Simulation summary

1. MgRuVO6 [P-421m]: r²SCAN max. atomic moment 1.37 μ_B, magnetization 0.00 T, energy advantage of parallel spin alignment over the best alternative arrangement -273 meV per magnetic atom
2. Cs3FeAuO4 [C2/c]: r²SCAN max. atomic moment 3.59 μ_B, magnetization 0.00 T
3. Cs3RhO3 [P-1]: r²SCAN (remark: the magnetic order is undecided) max. atomic moment 0.98 μ_B, magnetization 0.14 T, energy advantage of parallel spin alignment over the best alternative arrangement 0.2 meV per magnetic atom
4. V4C3 [Pm-3m]: r²SCAN max. atomic moment 0.42 μ_B, magnetization 0.10 T, Fermi-level spin polarization magnitude 10 %, energy advantage of parallel spin alignment over the best alternative arrangement -5 meV per magnetic atom